| crystal | symmetry | system | functional | remark | smallest-magnitude principal value of the ⁷³Ge hyperfine tensor [MHz] | ⁷³Ge principal hyperfine coupling constant of intermediate magnitude [MHz] | germanium-73 hyperfine interaction along the principal axis of strongest coupling [MHz] |
|---|---|---|---|---|---|---|---|
| quartz-type germanium(IV) oxide | - | Mg_Ge center, charge +2, spin 2, about C1 symmetry, nucleus: Ge with 4 O at 1.72 to 1.82 Å, 4.24 Å from the atom with the most spin | HSE | a lower, rearranged state exists; the ground state is unsure; the isotropic part lacks core polarization | 4.00 | 4.08 | 4.34 |
| diamond-cubic Ge | Fd-3m | Au on Ge's site, at the measured lattice, charge -2, spin 1/2, about Cs symmetry, nucleus: Ge with 3 Ge at 2.43 to 2.46 Å and 1 Au at 2.45 Å, with the most spin | HSE | sensitive to the k-mesh; rough, as it's sensitive to the k-mesh; the isotropic part lacks core polarization | -83.4 | -84.1 | -114 |
| zinc-blende Si₀.₅Ge₀.₅ | - | Cd_Si center, an ordered alloy, charge 0, spin 1, about C3v symmetry, nucleus: Ge with 3 Si at 2.37 Å and 1 Cd at 2.50 Å, 4.21 Å from the atom with the most spin | HSE | the ground state is unsure; probably depends on the cell's size; rough, as it's sensitive to the k-mesh; the isotropic part lacks core polarization | 4.46 | 4.46 | 5.54 |